When interstitial hydrogen in amorphous indium gallium zinc oxide (In:Ga:Zn = 1:1:4) (realization no. 2 of the 156-atom cell) is calculated with HSE06 (relaxed in HSE06) + transition-state theory with r2SCAN prefactors (remark: a learned potential made the glass; the activation energy is too high, to judge by measurements), the log10 of the diffusion prefactor in cm²/s (charge +1, 100 to 400 °C) is -1.0.